DFT results

## FeLa2RuSi4 (space group No. 38)
r²SCAN results
formation energy per atom: -0.70 eV atom⁻¹

## Sc5GeS4 (space group I4/m)
r2SCAN+D3(BJ)-ATM results
formation energy per atom: -2.01 eV atom⁻¹